First-principles data

Task: estimate the HSE06 on r2SCAN+rVV10 geometries result for the (112̄0) 180° domain wall in wurtzite GaN (armchair 180° wall, a-lattice strained biaxially by +3%, ⊥ Ps) (remark: not checked against measurements; small changes of the gap are unreliable).
Answer: calculated band gap (of a single domain, on the supercell's k-mesh) 2.80 eV, calculated band gap (with the walls, on the supercell's k-mesh) 2.77 eV, valence band edge relative to a single domain's 0.04 eV and conduction band edge relative to a single domain's 0.01 eV

Task: estimate the HSEsol result for Mg on Ga's site next to interstitial H in beta-Ga2O3 [C2/m] (in its lowest form at each charge) (remark: the supercell may bias an open shell's anisotropy; not checked against measurements).
Answer: lowest principal value of the elastic dipole (positive if it expands the crystal) (charge +1, Fermi level at the valence band top) 1.4 eV, middle principal value of the elastic dipole (positive if it expands the crystal) (charge +1, Fermi level at the valence band top) 6.8 eV and highest principal value of the elastic dipole (positive if it expands the crystal) (charge +1, Fermi level at the valence band top) 9.9 eV

Q: What does HSE06 on r2SCAN geometries give for an O atom (bonded to 3 In at 2.07 to 2.14 Å) in In₂O₃ (amorphous) (non-defective cell, melt-quench realization 2) (remark: such values missed their lab check; a learned potential made the glass)?
A: The quadrupole coupling C_Q of ¹⁷O is 5.03 MHz.

Task: estimate the HSE06 result for W in an interstitial position in polar orthorhombic hafnium oxide [No. 29] (remark: a lower state may be missing; spin-orbit coupling matters here, and is left out; less sure for a partly filled d or f shell; the host's gap may be too narrow; this method missed its lab check).
Answer: transition level above valence band (+5/+4) 2.03 eV, transition level below conduction band (+5/+4) 4.04 eV, transition level above valence band (+2/+1) 3.86 eV, transition level below conduction band (+2/+1) 2.22 eV, transition level above valence band (+1/0) 4.44 eV and transition level below conduction band (+1/0) 1.64 eV

Task: estimate the HSE06 result for an O dangling bond (backed by one Si) with F in place of the O near the interface of SiO2 on Si(001) (4.0 Å into the amorphous SiO2 from interface 1) (remark: one site in one model).
Answer: net spin moment (charge state 0) 0.00 μB, length of the F atom's shortest bond, to Si (charge state 0) 1.573 Å and intrinsic atomic orbital (IAO) charge of the F atom (charge state 0) -0.54 e

Q: What does r2SCAN+rVV10 give for a free-standing (001) film of 6 cation layers cut from polar orthorhombic (Pca21) ZrO2 (polar axis c, with 1 × (O replaced by 2 Cl) on each face per 27 Å² cell, faces named by its polarization as cut) (remark: not checked against measurements; the film left that phase as it relaxed, and what it became depends on the search)?
A: The spacing between cation layers 1 and 2 (counted from the polarization's positive face) is 2.361 Å, the spacing between cation layers 2 and 3 (counted from the polarization's positive face) is 2.710 Å, the spacing between cation layers 3 and 4 (counted from the polarization's positive face) is 2.360 Å, the spacing between cation layers 4 and 5 (counted from the polarization's positive face) is 2.710 Å and the spacing between cation layers 5 and 6 (counted from the polarization's positive face) is 2.361 Å.

Task: estimate the HSE06 result for oxygen vacancy with 2 incorporated chlorine atoms near the interface of amorphous HfO₂ on amorphous In₂O₃ (in the amorphous In₂O₃, 0.6 Å away from interface 1) (remark: one site in one model).
Answer: net spin moment (charge state 0) 0.00 μB

Q: What does optB88-vdW//rev-vdW-DF2 give for SiCl₃F(a) → SiCl₃(a) + F(a) on the Si-terminated (112) face of the tetragonal polymorph of MoSi₂ (remark: the same calculation in rev-vdW-DF2 missed its lab check)?
A: The activation barrier from the adsorbed reactant is 1.11 eV and the energy of the transition state relative to the gas-phase reactant is 0.62 eV.

Task: estimate the transition-state theory on r2SCAN+rVV10 result for the reaction CoCp(CO)2 → Co(C5H5)(CO)* + CO* (CoCp(CO)2 = dicarbonyl(cyclopentadienyl)cobalt) at a full inhibitor layer of (dimethylamino)trimethylsilane (bound by SiMe3(NMe2) → SiC5H14N* + ½ H2; 1.9 per nm²), less one molecule per cell, on Ru(0001) (clean surface) (supercell area 1.57 nm², p_gas = 10 Pa) (remark: not checked against measurements; with estimated vibrations).
Answer: log10 of the reverse rate constant in s⁻¹ (250 °C) 9.3 and log10 of the reaction probability per collision (250 °C) 0.0

Q: What does PBEsol on rescaled r2SCAN geometries give for a freestanding 0.46 nm (111) film of cubic Mo₃Al [No. 223] (7 atomic layers, Al-terminated on both sides, T = 300 K, transport along [101̄]) (remark: not checked against measurements)?
A: The ballistic conductance per width is 2.55 G₀/nm, the ballistic conductance per cross-sectional area is 0.428 ×10¹⁵ S/m², the ratio to the bulk's ballistic conductance per area is 0.882 and the ratio to the bulk's conductivity (at the same constant relaxation time) is 0.319.

Task: estimate the RPBE on rescaled r2SCAN geometries result for a free-standing [101̄0] nanowire (d = 0.97 nm) of hexagonal WC (tungsten carbide) [No. 187] (longitudinal transport at 300 K, one 36-atom W₁₈C₁₈ unit per period) (remark: not checked against measurements; a slightly lower magnetic state may exist).
Answer: ballistic conductance (Fermi level shifted by -0.2 eV) 3.28 G₀, ballistic conductance (Fermi level shifted by -0.1 eV) 1.69 G₀, ballistic conductance (Fermi level shifted by +0.1 eV) 3.55 G₀ and ballistic conductance (Fermi level shifted by +0.2 eV) 2.74 G₀

Task: estimate the transition-state theory with Eckart tunneling on ωB97M-V//ωB97X-D3(BJ) result for the formation of Ni(SiH₃)₂Cl₂ from NiCl₂ and Si₂H₆ by gas-phase oxidative addition (remark: this method missed its lab check on rates; spin-contaminated; part of the path wasn't followed, so the barrier may be higher; needs a change of spin, so may be far slower; may be far slower at low pressure; a path in another spin may be far faster).
Answer: log10 of the rate constant in cm³ molecule⁻¹ s⁻¹ (100 °C, singlet path, high-pressure limit) -17.7, log10 of the rate constant in cm³ molecule⁻¹ s⁻¹ (200 °C, singlet path, high-pressure limit) -16.9, log10 of the rate constant in cm³ molecule⁻¹ s⁻¹ (300 °C, singlet path, high-pressure limit) -16.4 and log10 of the rate constant in cm³ molecule⁻¹ s⁻¹ (400 °C, singlet path, high-pressure limit) -16.0

Q: What does ωB97M-V//ωB97X-D3(BJ) give for the gas-phase dissociative ionization e⁻ + Zn(CH2tBu)Cl → ZnCl⁺ + CH2tBu + 2 e⁻ (remark: not checked against measurements)?
A: The thermochemical threshold energy at 0 K is 11.99 eV.

Task: estimate the r²SCAN result for an O atom (bonded to 3 In and 1 Zn; 3.02 Å from the defect) at interstitial H (charge -1; as H on metal; nearest metals Zn at 1.5 Å, In at 2.2 Å, Zn at 2.5 Å, In at 2.6 Å and Zn at 2.8 Å) in In-Zn-O in the amorphous phase (In:Zn at. ratio 1:2) (remark: such values missed their lab check; a learned potential made the glass; usually not the lowest form at this charge; includes a lasting rearrangement of the glass).
Answer: quadrupole coupling C_Q of ¹⁷O -2.31 MHz and field-gradient asymmetry η 0.25

Task: estimate the rev-vdW-DF2 result for an ordered monolayer of the thiol C8H18S (R-SH → RS* + H*, R = octyl, H* on a surface anion) on bare rutile SnO2(110) (molecules packed at 2.33 per nm², 1 to a cell) (remark: this kind of calculation missed its lab check; sensitive to the slab's thickness; such changes were mostly too negative).
Answer: change in work function on coating (the step in the vacuum level, with no band bending) -1.37 eV

Q: What does GGA-PBEsol give for sulfur atom replacing aluminum at the Σ3 [11̄0](111) symmetric tilt grain boundary in RhAl of CsCl type (A = 0.61 nm² per solute) (remark: not checked against measurements; the fracture surfaces are metastable)?
A: The Rice-Wang change in the work of separation per solute atom (negative if embrittling) (solute at its most stable site on either fracture surface) is -2.13 eV.

Task: estimate the transition-state theory on r2SCAN+rVV10 result for the reaction SiH4(g) → SiH3* + H* (dissociative adsorption; SiH3 goes to the P atom and H to the Ga atom) at the two atoms of one dimer (bare Ga and bare P) on clean mixed-dimer GaP(001)-(2×4) surface (surface supercell of 2.36 nm²) (remark: this method missed its lab check on barriers).
Answer: log10 of the rate of crossing the barrier in s⁻¹ (from the gas at 1 Torr, per free site, 400 °C) -0.1, log10 of the rate of crossing the barrier in s⁻¹ (from the gas at 1 Torr, per free site, 550 °C) 0.5, log10 of the rate of crossing the barrier in s⁻¹ (from the gas at 1 Torr, per free site, 700 °C) 0.9, log10 of the rate constant of crossing the barrier in s⁻¹ (from the adsorbed state, 400 °C) 7.4 and log10 of the rate constant of crossing the barrier in s⁻¹ (from the adsorbed state, 550 °C) 8.2

Task: estimate the ωB97M-V/C-PCM//B3LYP-D4 result for Ga–O bond cleavage in Ga(OH)F(H₂O)-OGa(OH)₂(H₂O) (a cluster model of Ga₂O₃) by H₃PO₄ in aqueous solution (3 additional explicit waters, etchant concentration 1 mol L⁻¹, via initial coordination of the entering ligand to the metal, not the lowest route located) (remark: this method missed its lab check; the metal has fewer neighbors than in many solids, so may react far more easily than its film; the metal may hold too few waters; ωB97M-V's barriers on metals are below measured ones; forms with a further bridge, which can be much lower, were left out).
Answer: Gibbs energy barrier at 25 °C (largest rise from the reactants or any minimum reached first) 55.9 kJ/mol

Task: estimate the LDA result for (In + F)-doped rutile TiO₂ (8-f.u. cell, 1 Ti replaced with In, 1 O replaced with F) (T = 0 K, single domain, strain fixed at the zero-stress geometry, most favorable configuration found, SG Cm, ideal rutile cell axes, a ≤ b) (remark: the same calculation in r2SCAN+rVV10 missed its lab check; undoped rutile TiO2 comes out much too soft).
Answer: mean static permittivity 104, static permittivity along a 124, static permittivity along b 124 and static permittivity along c 65.2

Task: estimate the LAK on r2SCAN geometries result for an O atom (bonded to 1 In, 1 Ga and 2 Zn at 1.90 to 2.12 Å) in low-density a-InGaZnO₄ model with ρ = 5.53 g·cm⁻³ (non-defective cell, melt-quench realization 7) (remark: such values missed their lab check; a learned potential made the glass).
Answer: quadrupole coupling C_Q of ¹⁷O -1.49 MHz

Task: estimate the r²SCAN result for substitutional N on the O site in amorphous Ga-Zn-O (Ga:Zn = 1:2) (charge state -1, nitride ion, bond lengths N–Ga 1.88 Å and N–Zn 1.90, 1.93 and 1.96 Å) (remark: a learned potential made the glass).
Answer: highest harmonic wavenumber of the defect's atoms, with the host held 681 cm-1 and Bader charge of that N -1.55 e

Q: What does ωB97M-V//r2SCAN+rVV10 give for the reaction O-H* + Hf(MeCp)2Me(OMe) → O-Hf(MeCp)2(OMe)* + CH4 (Hf(MeCp)2Me(OMe) = methoxo(methyl)bis(methylcyclopentadienyl)hafnium) at a full inhibitor layer of bis(dimethylamino)dimethylsilane (bound by SiMe2(NMe2)2 + H* → SiC4H12N* + C2H7N; 2.1 per nm²), less one molecule per cell, on amorphous SiO₂ surface bearing 4.1 OH groups per nm² (supercell area of 1.45 nm²) (remark: not checked against measurements; one patch of a glass that a learned potential made; the reference layer relaxed to a lower form; the slab has a lower form)?
A: The transition-state energy (relative to the separated reactants) is 0.06 eV, the activation barrier (from the adsorbed state) is 1.11 eV, the shift of the transition-state energy by the inhibitor (inhibited less uninhibited surface, each at its best site) is 0.67 eV, the reaction energy (from the separated reactants to the adsorbed products) is -2.42 eV and the reaction energy (from the separated reactants to the separated products) is -2.30 eV.

Q: What does r2SCAN+rVV10 give for the reaction Hf(NEtMe)4 → Hf(NEtMe)3* + NEtMe* (Hf(NEtMe)4 = tetrakis(ethylmethylamido)hafnium) at a full inhibitor layer of acetylacetone (enol) (bound by Hacac → C5H7O2* + ½ H2; 2.7 per nm²), less one molecule per cell, on Cu(111) (clean surface) (supercell area of 1.48 nm²) (remark: not checked against measurements; the inhibitors move aside, over an unknown barrier)?
A: The reaction energy (from the separated reactants to the adsorbed products) is 0.01 eV.

Q: What does GGA-PBEsol give for a vacancy–C defect pair (V_O–C_O) in rock-salt magnesium oxide (in the energetically most favorable arrangement on its migration route) (remark: not checked against measurements)?
A: The relaxation volume (charge 0) is 9.7 Å³.